Computed values

## Al(acac) adsorbed on Al/Ni-terminated NiAl(110), acac: acetylacetonate
r²SCAN+rVV10//rev-vdW-DF2 results
remark: the same calculation in rev-vdW-DF2 missed its lab check
formation energy referenced to solid Al and gas-phase CH4, H2O and H2: 3.14 eV

## one added water molecule (whole or as two hydroxyls) in amorphous In-Zn oxide (In:Zn = 1:2), at a site beside a void where it rests at charge 0 as two hydroxyls, with O bonded to Zn at 2.02 Å, In at 2.15 Å, In at 2.26 Å, and O bonded to Zn at 2.01 Å, Zn at 2.04 Å, In at 2.16 Å, Fermi level at the conduction band minimum, against water vapour
HISS results
remark: a learned potential made the glass; not checked against measurements, and a related check on crystals missed; without dispersion; one site in one model
formation energy in charge state 0: -1.06 eV

## OSiO adsorbate on TaSi2(10-12), Si-terminated
optB88-vdW//rev-vdW-DF2 results
remark: the same calculation in rev-vdW-DF2 missed its lab check
E_form (ref. H2O(g), SiH4(g), H2(g)): -2.71 eV

## cyclo[CH(SiI)CHCHCHCH] adsorbed on Si-terminated NbSi2(10-12)
rev-vdW-DF2 results
remark: this method missed its lab check
ΔEf [HI(g)/SiH4(g)/CH4(g)/H2(g) reference]: 3.61 eV

## CH3C adsorbed on the Rh(211) surface
RPBE//rev-vdW-DF2 results
remark: the same calculation in rev-vdW-DF2 missed its lab check
ΔEf [CH4(g)/H2(g) reference]: 1.58 eV

## H_O (one H on an O site) in amorphous In-Ga-Zn oxide with In:Ga:Zn = 3:1:2, site-averaged, EF at the CBM, relative to ½O2 and ½H2
HSE06 (relaxed in HSE06) results
remark: a learned potential made the glass; not checked against measurements
formation energy in charge state +1: 2.78 eV

## Cu(P(CH3)3) adsorbed on Al-terminated θ-CuAl2(001)
r²SCAN+rVV10//rev-vdW-DF2 results
remark: the same calculation in rev-vdW-DF2 missed its lab check
formation energy referenced to solid Cu and gas-phase CH4, PH3 and H2: 0.09 eV

## interstitial Cl in amorphous InGaZnO4 of low density (5.24 g/cm³), at a site where it rests at charge -1 as a chloride ion, with Cl bonded to Zn at 2.31 Å, Zn at 2.53 Å, Fermi level at the conduction band minimum, against ½Cl2
DD-PBE0 results
remark: a learned potential made the glass; not checked against measurements; one site in one model
formation energy in charge state -1: -2.37 eV

## atomic Al adsorbed on Al/Sc-terminated Al3Sc(111) precovered with 16.4 Al per nm², surface cell area 1.16 nm²
r²SCAN+rVV10//rev-vdW-DF2 results
remark: the same calculation in rev-vdW-DF2 missed its lab check on clean surfaces; the surface itself rearranges; the layer rearranges into a lower form than its reference; an adsorbed state may be short-lived
ΔEf (reference: Al(s)): 0.46 eV
shift in adsorption energy vs. the clean surface (positive if weaker): 0.42 eV

## CH3C(CH)C(CH2)CH3 adsorbed on Ru(10-15)
RPBE//rev-vdW-DF2 results
remark: the same calculation in rev-vdW-DF2 missed its lab check
ΔEf [CH4(g)/H2(g) reference]: 5.90 eV

## MoO2(NH)Cl2 on β-Mo2N(001) with both Mo and N atoms in the terminating layer
optB88-vdW//rev-vdW-DF2 results
remark: the same calculation in rev-vdW-DF2 missed its lab check
ΔEf (vs. Mo(s), HCl(g), NH3(g), H2O(g), H2(g)): -5.78 eV

## CH3C(O)CHC(CH2)O adsorbed on the Mo(321) surface
optB88-vdW//rev-vdW-DF2 results
remark: the same calculation in rev-vdW-DF2 missed its lab check
E_form (ref. CH4(g), H2O(g), H2(g)): 2.00 eV